Task: estimate the PET-OMAD-S (machine-learned potential) result for the cesium lithium fluoride CsLi3F4 (Pm-3m) (remark: doubtful: the cell and its end members may not have kept one structure).
Answer: energy of mixing from LiF and CsF in the Fm-3m structure 584.0 meV/atom

Task: estimate the DFT (PBE) result for the cesium lithium fluoride Cs3LiF4 (Pm-3m) (remark: doubtful: the cell and its end members may not have kept one structure).
Answer: energy of mixing from LiF and CsF in the Fm-3m structure 269.1 meV/atom

Task: estimate the DFT (PBE) result for the cesium lithium fluoride CsLiF2 (P4/mmm) (remark: doubtful: the cell and its end members may not have kept one structure).
Answer: energy of mixing from LiF and CsF in the Fm-3m structure 485.2 meV/atom